Simulation summary

At the RPBE//rev-vdW-DF2 level, the C(CO)CHCHCHCH ring adsorbed on Pt(111) (remark: the same calculation in rev-vdW-DF2 missed its lab check) shows an E_ad (negative = bound) of -1.40 eV and a ΔE_form with H₂O, CH₄ and H₂ gases as the energy reference of 8.37 eV.

According to HSE06 hybrid DFT, a pair made of a silicon atom occupying a hafnium lattice site and copper in an interstitial position in monoclinic hafnium oxide (charge +2, spin 1/2, about C1 symmetry, nucleus: O with 1 Cu at 1.92 Å and 3 Hf at 2.13 to 2.17 Å, 1.92 Å from the atom with the most spin) has a p-orbital spin population in the atom's PAW sphere of 0.060 electrons.

According to r2SCAN with semicore states, an O atom (bonded to 4 Zn at 1.86 to 2.08 Å) in amorphous Ga-Zn oxide (Ga:Zn = 1:2) (defect-free, quenched sample 6) (remark: such values missed their lab check; a learned potential made the glass) has a C_Q(¹⁷O) of 3.45 MHz.

According to r2SCAN+rVV10, Ta_6 cluster on monolayer MoSe₂ (most stable horizontal arrangement) (remark: the flat form isn't level) has a shortest Ta-Ta distance in the cluster of 2.44 Å, a d_min to surface Se of 2.47 Å, a Σq_Bader over the cluster atoms of 2.40 e, a net Hirshfeld spin moment of the cluster of 2.8 μB and a cluster adhesion energy referenced to the unrelaxed gas-phase cluster in its supported shape (positive means bound) of 6.83 eV.

According to optB86b-vdW, a ZrSSe/SnSe₂ van der Waals bilayer midway between AbC AcB and AbC BaC stacking, upper ZrSSe layer with S facing SnSe₂, Se facing vacuum and Zr in between (site letters run upward, cations lowercase and anions uppercase, layers constrained to equal in-plane lattice constants) (remark: not checked against measurements; sensitive to the choice of valence shells) has a stacking energy ΔE_stack relative to the AbC AcB registry of 6.80 meV per unit cell and an interlayer distance between facing atomic planes of 3.118 Å.

At the r2SCAN+rVV10 level, the band of the symmetric N-C stretch of CH3 bonded to N (one mode per cell) at the reacting site before the step NMe2* → NMe* + CH3* (earlier: NMe2 is adsorbed alone) on bare Mo(110) (1.1 nm² cell) shows a d_avg of the bonds involved in the stretching mode of 1.470 Å and an axial component of the bond's Cartesian interatomic force constant of 17.6 eV/Å².

According to r2SCAN+rVV10//rev-vdW-DF2, the reaction Ir(hfac)(CO)2(g) + 9/7 (CH3)3CNH2(g) → Ir(s) + 24/7 C2H2(g) + 9/7 HCN(g) + 4 CO(g) + 1/2 H2(g) + 6 HF(g) (hfac: hexafluoroacetylacetonate) (remark: this method missed its lab check, putting depositions too far uphill) has a ΔE_elec of reaction of 14.44 eV, a Gibbs reaction energy at 200 °C, all gases at 1 bar each of 3.75 eV, a Gibbs reaction energy at 300 °C, all gases at 1 bar each of 1.77 eV and a Gibbs reaction energy at 400 °C, all gases at 1 bar each of -0.22 eV.

According to HSE06 ΔSCF on r2SCAN+rVV10 geometries, a surface Al atom (bonded to 3 O, and to S of the adsorbate; level with the adsorbate-free surface's top heavy atom) beside reacted EtSH (split into C2H5S (on Al) and H (on O)) on bare amorphous Al2O3 (coverage 0.90 per nm²) (remark: its lab check passed, but had no case like this; one small patch, and a learned potential made the glass; its calibration, in a metal, may not carry over; other products may be lower) has an Al 2p3/2 BE (vs. E_vac of the adsorbate-free surface, one-point calibration to experiment) of 79.30 eV.

According to rev-vdW-DF2, the sublimation 1/2 In2(C4H11OSi)2(CH2SiMe3)4(s) → InC12H33OSi3(g) (C4H11OSi has SMILES C[Si](C)(C)C[O-], CH2SiMe3 has SMILES C[Si](C)(C)[CH2-]) (molecular crystal, space group P1̄, Z = 2 in the primitive cell, hypothetical structure based on the Ga analogue) (remark: this method missed its lab check on differences between like compounds) has a ΔZPVE (solid → vapor) of -5.6 kJ/mol.

According to DFT-LDA, polar orthorhombic (Pca21) HfO₂ with Al on 6.25% of the cation sites and Nb on 6.25% of the cation sites (in-plane lattice fixed to the polar phase's (001) plane at +2% biaxial strain, most stable orientation of this phase, one Hf₂₈Al₂Nb₂O₆₄ special quasirandom structure) (remark: not checked against measurements) has a calculated bandgap (counting any defect levels) of 3.21 eV.

According to HSE06 hybrid DFT, a pair made of a fluorine atom occupying an oxygen lattice site and hydrogen in an interstitial position in hexagonal germanium dioxide (charge +1, spin 1/2, about C1 symmetry, nucleus: O with 2 Ge at 1.76 Å, 1.76 Å from the atom with the most spin) (remark: this charge is never the stable one) has a principal component of A(¹⁷O) with the smallest absolute value of -36.6 MHz, an intermediate-magnitude principal value of the ¹⁷O hyperfine tensor of -37.6 MHz, an oxygen-17 hyperfine interaction tensor eigenvalue farthest from zero of -95.4 MHz and a core-polarization contribution to the ¹⁷O isotropic hyperfine coupling constant of 15.2 MHz.

According to LAK on r2SCAN geometries, an O atom (bonded to 2 In and 1 Ga; 3.25 Å from the defect) at interstitial H (charge -1; as a hydroxyl; nearest metals Ga at 2.5 Å, In at 2.6 Å, Ga at 2.8 Å, In at 2.9 Å and Ga at 2.9 Å) in non-crystalline In-Ga oxide of metal composition In:Ga = 1:2 (remark: such values missed their lab check; a learned potential made the glass; metals trap two of the electrons, and in HSE06 such forms are almost never as stable as charge +1; includes a lasting rearrangement of the glass) has a C_Q(¹⁷O) of -2.80 MHz.

According to binary-encounter-Bethe (BEB) theory on G0W0 levels//ωB97X-D3(BJ), gaseous GaH3(NHMe2) (name: (dimethylamine)trihydridogallium) (remark: not checked against measurements) has a total ionization cross section at an incident electron energy of 100 eV of 12.6 Å², a total ionization cross section at an incident electron energy of 200 eV of 10.1 Å², a total ionization cross section at an incident electron energy of 500 eV of 6.18 Å² and a total ionization cross section at an incident electron energy of 1000 eV of 3.85 Å².

At the HSE06 ΔSCF on r2SCAN geometries level, an O atom (of a hydroxyl; neighbours Ga at 2.00 Å (which has 5 O), In at 2.23 Å (6 O), Ga at 2.26 Å (6 O); H at 0.981 Å; 0.98 Å from the defect) at interstitial H (charge +1; as a hydroxyl; nearest metals Ga at 2.4 Å, Ga at 2.6 Å, Ga at 2.7 Å, In at 2.8 Å and In at 2.9 Å) in amorphous In-Ga oxide (In:Ga = 1:5) (remark: a learned potential made the glass; without the cell's charged background, about 0.2 eV higher per unit of positive charge) shows an O 1s binding energy relative to the average for oxygen in the defect-free film of 1.16 eV.

At the r2SCAN meta-GGA level, trigonal Si₃N₄ (silicon nitride) (P31c, trigonal) (α-Si₃N₄-type, (0001)[1̄21̄0] shear, other stresses relaxed) (remark: the indices depend on the axes' setting, which may be turned 180° about c from the usual one) shows a shear-induced dilatation at 21% shear strain of -1.3 %, a shear-induced dilatation at 24.5% shear strain of -1.8 %, a shear-induced dilatation at 28% shear strain of -2.5 %, a shear-induced dilatation at 29.8% shear strain of -3.0 % and a shear-induced dilatation at 30.6% shear strain of -3.3 %.

At the RPBE on rescaled r2SCAN geometries level, cleavage fracture on a (111) plane decorated with Ru_Cu substitutional defects in cubic Cu (copper) (Fm3̄m, cubic) (Ru coverage 9.04 atoms nm⁻² or 1 per 2 primitive 1×1 cells, no net cell charge, cleavage through a 2.06 Å interlayer gap) (remark: the same calculation in r2SCAN missed its lab check) shows a change in relaxed cleavage energy per ruthenium atom (energy of segregation from the crystal to the cleaved surface, negative means embrittlement) of 0.29 eV and a relative change in relaxed work of separation with respect to the pure crystal of 18.0 %.